Computed values

* Cu2In2SeS3 [C2, No. 5]: r2SCAN BTE-calculated LTC along the a axis at room temperature using r2SCAN 7.51 W/(m·K), BTE-calculated b-direction phonon thermal conductivity κph at room temperature in r2SCAN 6.27 W/(m·K), lattice thermal conductivity along [001] at room temperature obtained by solving the BTE with r2SCAN force constants 6.97 W/(m·K), mean free path above which phonons carry half of the heat at room temperature (Boltzmann transport, r²SCAN) 202.0 nm, average LTC at room temperature excluding isotope scattering, from r2SCAN Boltzmann transport calculations 6.88 W/(m·K), fractional four-phonon contribution to the inverse lifetime of heat-carrying phonons at room temperature from Boltzmann transport theory at the r2SCAN level 15.9 %
* PbLa2S4 [I-42d, No. 122]: r2SCAN BTE-calculated LTC along the a axis at room temperature using r2SCAN 0.83 W/(m·K), BTE-calculated b-direction phonon thermal conductivity κph at room temperature in r2SCAN 0.83 W/(m·K), lattice thermal conductivity along [001] at room temperature obtained by solving the BTE with r2SCAN force constants 0.78 W/(m·K), mean free path above which phonons carry half of the heat at room temperature (Boltzmann transport, r²SCAN) 4.2 nm, average LTC at room temperature excluding isotope scattering, from r2SCAN Boltzmann transport calculations 0.81 W/(m·K), fractional four-phonon contribution to the inverse lifetime of heat-carrying phonons at room temperature from Boltzmann transport theory at the r2SCAN level 21.0 %
* hexagonal FeInO3: r2SCAN (remark: without scattering by spins) BTE-calculated LTC along the a axis at room temperature using r2SCAN 20.19 W/(m·K), BTE-calculated b-direction phonon thermal conductivity κph at room temperature in r2SCAN 20.19 W/(m·K), lattice thermal conductivity along [001] at room temperature obtained by solving the BTE with r2SCAN force constants 17.59 W/(m·K), average LTC at room temperature excluding isotope scattering, from r2SCAN Boltzmann transport calculations 19.37 W/(m·K), lattice thermal conductivity along the most conductive direction at room temperature (BTE, r2SCAN) 20.19 W/(m·K)
* antifluorite K2Te: r2SCAN BTE-calculated LTC along the a axis at room temperature using r2SCAN 2.52 W/(m·K), BTE-calculated b-direction phonon thermal conductivity κph at room temperature in r2SCAN 2.52 W/(m·K), lattice thermal conductivity along [001] at room temperature obtained by solving the BTE with r2SCAN force constants 2.52 W/(m·K), mean free path above which phonons carry half of the heat at room temperature (Boltzmann transport, r²SCAN) 19.6 nm, average LTC at room temperature excluding isotope scattering, from r2SCAN Boltzmann transport calculations 2.54 W/(m·K), fractional four-phonon contribution to the inverse lifetime of heat-carrying phonons at room temperature from Boltzmann transport theory at the r2SCAN level 14.0 %